Computed values

Calculations on γ-Si3N4 (space group Fd-3m) with DFT-r2SCAN (remark: doubtful: it includes the strain energy of another functional's geometry) yield an energy relative to the P31c structure of 163.2 meV/atom.
With DFT-PBEsol, we obtain for Ge3N4 (space group I-43d) an energy relative to the P31c structure of 50.87 meV/atom.
With DFT-r2SCAN, we obtain for beta-Sn3N4 (space group P63/m) an energy relative to the P31c structure of -4.52 meV/atom.